First-principles data

PBEsol run on Rb3TeO3F3 (#146), using the Cs3TeO3F3 cell parameters finished: lowest q = 0 optical phonon frequency ν_opt (minus sign if imaginary) = 53.04 cm-1, mean clamped-ion dielectric constant = 2.404, zero-frequency electronic refractive index (directional average) = 1.551, birefringence (n_e − n_o) = -0.018
PBEsol run on Ba3S2Se (#164) finished: lowest q = 0 optical phonon frequency ν_opt (minus sign if imaginary) = 63.13 cm-1, mean clamped-ion dielectric constant = 5.172, mean κ_lat (T = 300 K) = 4.074 W/m·K, basal-plane (⊥ c) lattice thermal conductivity at T = 300 K = 3.943 W/m·K, c-axis κ_lat at 300 K = 4.337 W/m·K, average κ_L at 300 K (isotopically pure) = 4.106 W/m·K
PBEsol run on K2Li2PtO4 (C2/m), +0.5% uniaxial strain along [001] finished: lowest q = 0 optical phonon frequency ν_opt (minus sign if imaginary) = 84.73 cm-1
B3LYP run on NaGaAs (C2/m) finished: lowest q = 0 optical phonon frequency ν_opt (minus sign if imaginary) = 83.93 cm-1
r²SCAN run on HfNiBi intermetallic (#216), (110)-plane biaxial strain: +1.5% finished: lowest q = 0 optical phonon frequency ν_opt (minus sign if imaginary) = 124.2 cm-1
PET-MAD-S 1.6 (machine-learned potential) run on FrAgF5 (C2/m) finished: lowest q = 0 optical phonon frequency ν_opt (minus sign if imaginary) = -57.14 cm-1
HSE06 run on In2Al3GaAs4P2 (Cm), at 3 GPa finished: lowest q = 0 optical phonon frequency ν_opt (minus sign if imaginary) = 38.75 cm-1
PET-OMat-S (machine-learned potential) run on rubidium gold chloride (Rb3AuCl2) (#139) finished: lowest q = 0 optical phonon frequency ν_opt (minus sign if imaginary) = 21.36 cm-1
rVV10 run on Mo2S3Te (#6) finished: lowest q = 0 optical phonon frequency ν_opt (minus sign if imaginary) = 116.6 cm-1
rVV10 run on W4S3Se5 (#156), (0001)-plane biaxial strain: -1.2% finished: lowest q = 0 optical phonon frequency ν_opt (minus sign if imaginary) = 15.20 cm-1
PBEsol run on CdZn4Se4Te (Imm2), at 1.5 GPa finished: lowest q = 0 optical phonon frequency ν_opt (minus sign if imaginary) = 32.19 cm-1
HSE06 run on spinel magnesium orthogermanate, uniaxially strained by +3% along [001], zero transverse strain finished: lowest q = 0 optical phonon frequency ν_opt (minus sign if imaginary) = 192.8 cm-1
r²SCAN run on Ir4As4TeSe3 (R3) finished: lowest q = 0 optical phonon frequency ν_opt (minus sign if imaginary) = 114.6 cm-1
optPBE-vdW run on RbMg4PAs2 (#123) finished: lowest q = 0 optical phonon frequency ν_opt (minus sign if imaginary) = 46.87 cm-1
PBEsol run on La2CuZnAl6 intermetallic (#99) finished: lowest q = 0 optical phonon frequency ν_opt (minus sign if imaginary) = 84.72 cm-1, phonon resistivity ρ_ph perpendicular to c at T = 300 K = 13.84 uOhm cm, phonon-limited electrical resistivity ρ_c at 300 K = 36.24 uOhm cm, λ_ep = 0.174, electronic mean free path ℓ at 300 K = 18.99 nm
PBEsol run on TiWMoIr intermetallic (#216) finished: lowest q = 0 optical phonon frequency ν_opt (minus sign if imaginary) = 125.4 cm-1, λ_ep = 0.751, electronic mean free path ℓ at 300 K = 2.659 nm
PBEsol run on GaAlSSe2 (#9) finished: lowest q = 0 optical phonon frequency ν_opt (minus sign if imaginary) = 62.09 cm-1, mean clamped-ion dielectric constant = 6.643, zero-frequency electronic refractive index (directional average) = 2.577
r²SCAN run on indium gallium arsenide (In3GaAs4) (#160) finished: lowest q = 0 optical phonon frequency ν_opt (minus sign if imaginary) = 37.83 cm-1, mean κ_lat (T = 300 K) = 15.92 W/m·K, basal-plane (⊥ c) lattice thermal conductivity at T = 300 K = 16.21 W/m·K, average κ_L at 300 K (isotopically pure) = 15.98 W/m·K; vs experiment: Ga0.25In0.75As (alloy, F-43m): thermal conductivity 0.08 W/(cm K), or 8 W/(m K) (polycrystal, 300 K)
HSE06+D3(BJ) run on indium gallium telluride (InGaTe3) (#36), uniaxially strained by +4.5% along [100], zero transverse strain finished: lowest q = 0 optical phonon frequency ν_opt (minus sign if imaginary) = 25.46 cm-1
r2SCAN+D3(BJ) run on cobalt vanadium sulfide (CoV2S6) (#12) finished: lowest q = 0 optical phonon frequency ν_opt (minus sign if imaginary) = -121.8 cm-1
HSE06 run on Mo2Ru4AgAl intermetallic (#166), -3.6% uniaxial deformation along [0001] finished: lowest q = 0 optical phonon frequency ν_opt (minus sign if imaginary) = 128.9 cm-1
PBEsol run on TaNbP2O10 (Amm2) finished: lowest q = 0 optical phonon frequency ν_opt (minus sign if imaginary) = 48.44 cm-1, mean clamped-ion dielectric constant = 3.777, zero-frequency electronic refractive index (directional average) = 1.944
WC run on gold indium oxide (AuInO2) (#166) finished: lowest q = 0 optical phonon frequency ν_opt (minus sign if imaginary) = 89.73 cm-1
r²SCAN run on BaSrCa2As2O (#107), using the BaSrCa2Sb2O cell parameters finished: lowest q = 0 optical phonon frequency ν_opt (minus sign if imaginary) = 67.55 cm-1